compound & case & functional & remark & result \\
\hline
the reactant complex of the gas-phase ligand exchange MoO2Br2 + SiH3N(CH3)2 → MoO2(N(CH3)2)Br + SiH3Br & singlet & ωB97X-D3(BJ) & - & r_Si–Br (bond formed during the reaction) 3.21 angstrom; Si-Br MBO (bond formed on reaction) 0.07 \\
first transition state in the aqueous cleavage of the Si-Br bond of Si(SiH3)3-Br (a cluster model of silicon after a halogen's etch) by HF & 1 further explicit water, etchant at 1 mol/L, associative path; at this point: Si-F forms and H transfer & B3LYP-D4/C-PCM & - & d(Si–Br) for the bond to the leaving group 2.511 angstrom; magnitude of the imaginary wavenumber 239 1/cm; forming Si–F bond distance 2.116 angstrom; angle θ between the incipient bond and the bond to the leaving group (LG) 179 ° \\
transition state for the gas-phase ligand-exchange reaction SiBr$_{4}$ + AlH(CH$_{3}$)$_{2}$ → SiHBr$_{3}$ + Al(CH$_{3}$)$_{2}$Br & singlet channel, step 2 out of 2 & ωB97X-D3(BJ) & - & d(Si–Br) for the bond broken by the reaction 2.55 angstrom; MBO(Si–Br) for the bond broken during the reaction 0.61; d(Al–H) for the bond broken by the reaction 1.75 angstrom; MBO(Al–H) for the bond broken during the reaction 0.31; r_Si–H (bond formed during the reaction) 1.56 angstrom; Si-H MBO (bond formed on reaction) 0.61 \\
vapor-phase conversion of SiBr$_{4}$ and Si$_{2}$H$_{6}$ into SiHBr$_{3}$ and SiH$_{3}$SiH$_{2}$Br by exchange of ligands & - & ωB97X-D3(BJ) & - & R_Si–Br (reacting bond in reactant 1) 2.18 angstrom; Si-Br Mayer BO (reacting bond, reactant 1) 1.26; Si partial charge in the first reactant (Hirshfeld scheme) 0.25 e; Si–H interatomic distance for the bond undergoing reaction in the second reactant 1.49 angstrom; Si–H Mayer bond order in the second reactant (reacting bond) 0.95; partial atomic charge (Hirshfeld) on the reacting silicon of the second reactant 0.2 e \\
second transition state in the aqueous cleavage of the Si-Br bond of SiH(SiH3)2-Br (a cluster model of silicon after a halogen's etch) by water (helped by HF) & 3 further explicit waters, etchant at 1 mol/L, associative path; at this point: Si-Br breaks and 2 H transfers & B3LYP-D4/C-PCM & - & d(Si–Br) for the bond to the leaving group 2.990 angstrom; magnitude of the imaginary wavenumber 404 1/cm \\
transition state for the gas-phase silylation reaction TiBr$_{4}$ + Si$_{2}$H$_{6}$ → Ti(SiH$_{3}$)Br$_{3}$ + SiH$_{3}$Br & singlet reaction channel & ωB97X-D3(BJ) & - & forming Si–Br bond length 2.45 angstrom; BO_Mayer(Si–Br) of the forming bond 0.67 \\
transition-state structure for vapor-phase formation of MoH(O)$_{2}$Br and SiBr(NH$_{2}$)$_{3}$ from MoO$_{2}$Br$_{2}$ and SiH(NH$_{2}$)$_{3}$ & singlet path; second reactant: a molecular model of a hydride on nitride; surface modeled: silicon nitride & ωB97X-V & another of the model's groups binds in the highest saddle, which may lie too low & forming Si–Br bond length 2.54 angstrom; BO_Mayer(Si–Br) of the forming bond 0.65 \\
gaseous SiBrI⁺ & doublet, cation of: bromoiodosilylene & ωB97X-D3(BJ) & - & distance between Si and Br 2.121 angstrom; distance between Si and I 2.325 angstrom; θ_Br-Si-I 123 ° \\
gaseous SiBr2I⁺ & singlet, cation of: dibromoiodosilyl radical & ωB97X-D3(BJ) & - & distance from the silicon centre to a ligand bromine atom 2.109 angstrom; distance between Si and I 2.302 angstrom; Br–Si–Br angle 118 °; θ_Br-Si-I 121 ° \\
second transition state in the aqueous cleavage of the Si-Br bond of SiH3-Br by water & 3 further explicit waters, in pure water, associative path; at this point: Si-Br breaks and H transfer & B3LYP-D4/C-PCM & - & d(Si–Br) for the bond to the leaving group 3.118 angstrom; magnitude of the imaginary wavenumber 498 1/cm \\
intermediate in the aqueous cleavage of the Si-Br bond of SiH(SiH3)2-Br (a cluster model of silicon after a halogen's etch) by HF2⁻ & 3 further explicit waters, etchant at 1 mol/L, associative path; at this point: adduct & B3LYP-D4/C-PCM & - & d(Si–Br) for the bond to the leaving group 2.848 angstrom; internuclear separation R(Si–F) of the new bond 1.744 angstrom; bond angle between the newly attached and departing groups 178 ° \\
intermediate in the aqueous cleavage of the Si-Br bond of SiH3-Br by water & 3 further explicit waters, in pure water, associative path; at this point: adduct & B3LYP-D4/C-PCM & - & d(Si–Br) for the bond to the leaving group 2.684 angstrom; internuclear separation R(Si–O) of the new bond 1.855 angstrom; bond angle between the newly attached and departing groups 177 ° \\